Calculated properties

crystal, symmetry, system, method, remark, isotropic ¹⁷O hyperfine coupling a [MHz], axial ¹⁷O hyperfine coupling b (A∥ = a + 2b) [MHz]
α-quartz SiO2, P3221, "S on O's site next to Sn on Si's site, charge +3, spin 1/2, about C1 symmetry, nucleus: O with 2 Si at 1.62 Å, 2.86 Å from the atom with the most spin", r2SCAN on HSE06 geometries, in a test radical the isotropic part was over 25% off the all-electron value, -17.6, -3.96